Task: estimate the r2SCAN+U result for triclinic SrFe2P4O14 (P-1).
Answer: rms displacement at 298 K (Sr, a) 0.149 Å, rms displacement at 298 K (Sr, b) 0.090 Å, rms displacement at 298 K (Sr, c) 0.123 Å, rms displacement at 298 K (Fe, a) 0.072 Å, rms displacement at 298 K (Fe, b) 0.072 Å and rms displacement at 298 K (Fe, c) 0.075 Å

Q: What does DFT-r2SCAN give for trigonal Mo2NaCs3O8 (P-3m1)?
A: The rms displacement at 298 K (O, c) is 0.187 Å and the rms displacement at 298 K (O, perpendicular to c) is 0.191 Å.

Task: estimate the DFT-r2SCAN result for triclinic SrZrP2O8 (P-1).
Answer: rms displacement at 298 K (P, a) 0.065 Å, rms displacement at 298 K (P, b) 0.073 Å, rms displacement at 298 K (P, c) 0.076 Å, rms displacement at 298 K (O, a) 0.097 Å, rms displacement at 298 K (O, b) 0.097 Å and rms displacement at 298 K (O, c) 0.101 Å

Task: estimate the r2SCAN+rVV10 result for tetragonal ZnCuAgSiTe4 (I-4).
Answer: rms displacement at 298 K (Si, c) 0.103 Å, rms displacement at 298 K (Si, perpendicular to c) 0.105 Å, rms displacement at 298 K (Te, c) 0.111 Å and rms displacement at 298 K (Te, perpendicular to c) 0.114 Å

Q: What does DFT-r2SCAN give for Na3OsH7 (P42/mnm)?
A: The rms displacement at 298 K (Na, c) is 0.168 Å, the rms displacement at 298 K (Na, perpendicular to c) is 0.147 Å, the rms displacement at 298 K (Os, c) is 0.100 Å, the rms displacement at 298 K (Os, perpendicular to c) is 0.095 Å, the rms displacement at 298 K (H, c) is 0.197 Å and the rms displacement at 298 K (H, perpendicular to c) is 0.189 Å.

Q: What does r2SCAN+U give for tetragonal CrAlGeO6 (P42nm)?
A: The rms displacement at 298 K (Al, c) is 0.052 Å, the rms displacement at 298 K (Al, perpendicular to c) is 0.060 Å, the rms displacement at 298 K (Cr, c) is 0.048 Å, the rms displacement at 298 K (Cr, perpendicular to c) is 0.057 Å, the rms displacement at 298 K (Ge, c) is 0.049 Å and the rms displacement at 298 K (Ge, perpendicular to c) is 0.057 Å.

Q: What does r2SCAN+U give for double perovskite MnNiY2O6?
A: The rms displacement at 298 K (Y, a) is 0.067 Å, the rms displacement at 298 K (Y, b) is 0.061 Å, the rms displacement at 298 K (Y, c) is 0.067 Å, the rms displacement at 298 K (Ni, a) is 0.062 Å, the rms displacement at 298 K (Ni, b) is 0.061 Å and the rms displacement at 298 K (Ni, c) is 0.059 Å.

Task: estimate the DFT-r2SCAN result for wurtzite-kesterite ZnAg2SiS4.
Answer: rms displacement at 298 K (Ag, a) 0.151 Å, rms displacement at 298 K (Ag, b) 0.179 Å, rms displacement at 298 K (Ag, c) 0.166 Å, rms displacement at 298 K (Zn, a) 0.120 Å, rms displacement at 298 K (Zn, b) 0.124 Å and rms displacement at 298 K (Zn, c) 0.123 Å

Task: estimate the DFT-r2SCAN result for trigonal MgCa2BaSi2O8 (P-3).
Answer: rms displacement at 298 K (Ba, c) 0.063 Å, rms displacement at 298 K (Ba, perpendicular to c) 0.100 Å, rms displacement at 298 K (Ca, c) 0.074 Å, rms displacement at 298 K (Ca, perpendicular to c) 0.091 Å, rms displacement at 298 K (Mg, c) 0.069 Å and rms displacement at 298 K (Mg, perpendicular to c) 0.071 Å

Q: What does r2SCAN+U give for orthorhombic TaFeO4 (Pbcn)?
A: The rms displacement at 298 K (Fe, a) is 0.074 Å, the rms displacement at 298 K (Fe, b) is 0.072 Å, the rms displacement at 298 K (Fe, c) is 0.063 Å, the rms displacement at 298 K (Ta, a) is 0.056 Å, the rms displacement at 298 K (Ta, b) is 0.055 Å and the rms displacement at 298 K (Ta, c) is 0.056 Å.

Q: What does DFT-r2SCAN give for rhombohedral WTeO6 (R-3)?
A: The rms displacement at 298 K (W, c) is 0.049 Å, the rms displacement at 298 K (W, perpendicular to c) is 0.051 Å, the rms displacement at 298 K (Te, c) is 0.049 Å, the rms displacement at 298 K (Te, perpendicular to c) is 0.050 Å, the rms displacement at 298 K (O, c) is 0.077 Å and the rms displacement at 298 K (O, perpendicular to c) is 0.075 Å.

Task: estimate the DFT-r2SCAN result for orthorhombic AlLaO3 (Cmcm).
Answer: rms displacement at 298 K (O, a) 0.089 Å, rms displacement at 298 K (O, b) 0.088 Å and rms displacement at 298 K (O, c) 0.081 Å

Task: estimate the r2SCAN+U result for V2(PO4)3 (P-1).
Answer: rms displacement at 298 K (V, a) 0.067 Å, rms displacement at 298 K (V, b) 0.066 Å, rms displacement at 298 K (V, c) 0.070 Å, rms displacement at 298 K (P, a) 0.067 Å, rms displacement at 298 K (P, b) 0.067 Å and rms displacement at 298 K (P, c) 0.073 Å

Task: estimate the r2SCAN+U result for Bi2FePd3O8 (P-1).
Answer: rms displacement at 298 K (Pd, a) 0.070 Å, rms displacement at 298 K (Pd, b) 0.063 Å, rms displacement at 298 K (Pd, c) 0.064 Å, rms displacement at 298 K (O, a) 0.086 Å, rms displacement at 298 K (O, b) 0.077 Å and rms displacement at 298 K (O, c) 0.079 Å

Q: What does DFT-r2SCAN give for orthorhombic InHg2CuS4 (Pmn21)?
A: The rms displacement at 298 K (Cu, a) is 0.141 Å, the rms displacement at 298 K (Cu, b) is 0.135 Å, the rms displacement at 298 K (Cu, c) is 0.137 Å, the rms displacement at 298 K (Hg, a) is 0.163 Å, the rms displacement at 298 K (Hg, b) is 0.157 Å and the rms displacement at 298 K (Hg, c) is 0.160 Å.

Task: estimate the DFT-r2SCAN result for Sr3Ag2Fe2O5Se2 (I4/mmm).
Answer: rms displacement at 298 K (O, c) 0.107 Å, rms displacement at 298 K (O, perpendicular to c) 0.095 Å, rms displacement at 298 K (Se, c) 0.097 Å and rms displacement at 298 K (Se, perpendicular to c) 0.094 Å

Task: estimate the DFT-r2SCAN result for monoclinic K3PuO4(OH)2·2H2O (P21/c).
Answer: rms displacement at 298 K (K, a) 0.144 Å, rms displacement at 298 K (K, b) 0.139 Å, rms displacement at 298 K (K, c) 0.129 Å, rms displacement at 298 K (Pu, a) 0.103 Å, rms displacement at 298 K (Pu, b) 0.094 Å and rms displacement at 298 K (Pu, c) 0.095 Å

Task: estimate the DFT-r2SCAN result for chalcopyrite MgSiN2.
Answer: rms displacement at 298 K (Mg, c) 0.079 Å, rms displacement at 298 K (Mg, perpendicular to c) 0.064 Å, rms displacement at 298 K (Si, c) 0.054 Å, rms displacement at 298 K (Si, perpendicular to c) 0.052 Å, rms displacement at 298 K (N, c) 0.066 Å and rms displacement at 298 K (N, perpendicular to c) 0.060 Å

Task: estimate the DFT-r2SCAN result for orthorhombic Mg2GaO5B (Pbam).
Answer: rms displacement at 298 K (Mg, a) 0.068 Å, rms displacement at 298 K (Mg, b) 0.065 Å, rms displacement at 298 K (Mg, c) 0.070 Å, rms displacement at 298 K (Ga, a) 0.057 Å, rms displacement at 298 K (Ga, b) 0.069 Å and rms displacement at 298 K (Ga, c) 0.058 Å

Task: estimate the DFT-r2SCAN result for Na3BiO4 (P2/c).
Answer: rms displacement at 298 K (Na, a) 0.112 Å, rms displacement at 298 K (Na, b) 0.113 Å, rms displacement at 298 K (Na, c) 0.114 Å, rms displacement at 298 K (Bi, a) 0.073 Å, rms displacement at 298 K (Bi, b) 0.066 Å and rms displacement at 298 K (Bi, c) 0.062 Å

Q: What does DFT-r2SCAN give for orthorhombic WMg3N3 (Cmcm)?
A: The rms displacement at 298 K (Mg, a) is 0.071 Å, the rms displacement at 298 K (Mg, b) is 0.067 Å, the rms displacement at 298 K (Mg, c) is 0.074 Å, the rms displacement at 298 K (W, a) is 0.050 Å, the rms displacement at 298 K (W, b) is 0.060 Å and the rms displacement at 298 K (W, c) is 0.061 Å.

Q: What does DFT-r2SCAN give for orthorhombic Cu3BaO4 (Cmmm)?
A: The rms displacement at 298 K (Ba, a) is 0.092 Å, the rms displacement at 298 K (Ba, b) is 0.096 Å, the rms displacement at 298 K (Ba, c) is 0.090 Å, the rms displacement at 298 K (Cu, a) is 0.066 Å, the rms displacement at 298 K (Cu, b) is 0.065 Å and the rms displacement at 298 K (Cu, c) is 0.122 Å.

Task: estimate the DFT-r2SCAN result for rhombohedral Ta4Ti2Ba7O21 (R-3m).
Answer: rms displacement at 298 K (Ba, c) 0.079 Å, rms displacement at 298 K (Ba, perpendicular to c) 0.079 Å, rms displacement at 298 K (Ti, c) 0.061 Å, rms displacement at 298 K (Ti, perpendicular to c) 0.065 Å, rms displacement at 298 K (Ta, c) 0.058 Å and rms displacement at 298 K (Ta, perpendicular to c) 0.061 Å

Q: What does DFT-r2SCAN give for K2Mg2Si2O7 (P-31m)?
A: The rms displacement at 298 K (O, c) is 0.074 Å and the rms displacement at 298 K (O, perpendicular to c) is 0.075 Å.

Q: What does DFT-r2SCAN give for monoclinic Tb3Si2S8I (C2/c)?
A: The rms displacement at 298 K (S, a) is 0.101 Å, the rms displacement at 298 K (S, b) is 0.101 Å, the rms displacement at 298 K (S, c) is 0.099 Å, the rms displacement at 298 K (I, a) is 0.117 Å, the rms displacement at 298 K (I, b) is 0.095 Å and the rms displacement at 298 K (I, c) is 0.169 Å.

Task: estimate the DFT-r2SCAN result for AgSiBO4 (I-4).
Answer: rms displacement at 298 K (O, c) 0.092 Å and rms displacement at 298 K (O, perpendicular to c) 0.082 Å

Task: estimate the DFT-r2SCAN result for monoclinic BaZn2P2O8 (P21/c).
Answer: rms displacement at 298 K (P, a) 0.088 Å, rms displacement at 298 K (P, b) 0.084 Å, rms displacement at 298 K (P, c) 0.091 Å, rms displacement at 298 K (O, a) 0.121 Å, rms displacement at 298 K (O, b) 0.119 Å and rms displacement at 298 K (O, c) 0.121 Å

Q: What does DFT-r2SCAN give for Y3IrO6 (R-3)?
A: The rms displacement at 298 K (Y, c) is 0.080 Å, the rms displacement at 298 K (Y, perpendicular to c) is 0.065 Å, the rms displacement at 298 K (Ir, c) is 0.065 Å, the rms displacement at 298 K (Ir, perpendicular to c) is 0.052 Å, the rms displacement at 298 K (O, c) is 0.092 Å and the rms displacement at 298 K (O, perpendicular to c) is 0.076 Å.

Q: What does DFT-r2SCAN give for orthorhombic TaGaBa4O8 (Cmmm)?
A: The rms displacement at 298 K (Ta, a) is 0.059 Å, the rms displacement at 298 K (Ta, b) is 0.062 Å, the rms displacement at 298 K (Ta, c) is 0.059 Å, the rms displacement at 298 K (O, a) is 0.091 Å, the rms displacement at 298 K (O, b) is 0.084 Å and the rms displacement at 298 K (O, c) is 0.090 Å.

Task: estimate the r2SCAN+rVV10 result for monoclinic C4H14Al2N2O10P2 (P21/c).
Answer: rms displacement at 298 K (N, a) 0.137 Å, rms displacement at 298 K (N, b) 0.113 Å, rms displacement at 298 K (N, c) 0.103 Å, rms displacement at 298 K (H, a) 0.196 Å, rms displacement at 298 K (H, b) 0.178 Å and rms displacement at 298 K (H, c) 0.168 Å

Task: estimate the r2SCAN+rVV10 result for triclinic C2H7GdO8S (P-1).
Answer: rms displacement at 298 K (S, a) 0.074 Å, rms displacement at 298 K (S, b) 0.094 Å and rms displacement at 298 K (S, c) 0.089 Å

Task: estimate the DFT-r2SCAN result for rhombohedral RuMgF6 (R-3).
Answer: rms displacement at 298 K (Mg, c) 0.090 Å, rms displacement at 298 K (Mg, perpendicular to c) 0.096 Å, rms displacement at 298 K (Ru, c) 0.077 Å, rms displacement at 298 K (Ru, perpendicular to c) 0.083 Å, rms displacement at 298 K (F, c) 0.117 Å and rms displacement at 298 K (F, perpendicular to c) 0.115 Å